{"compound": "originally bare GaN(10-10) in which 4.1 N per nm² were replaced by 3 Br apiece", "system": "0.99 nm² supercell", "method": "r2SCAN+rVV10", "remark": "a rebuilt layer, which a real surface needn't reach; from a provisional projection", "initial mean ICOHP of intact Ga–N backbonds, surface Ga later bonded to 1 added Br [eV]": -6.00, "bond-averaged ICOHP for intact back bonds from surface Ga with 1 added Br to neighboring N, after modification [eV]": -6.00}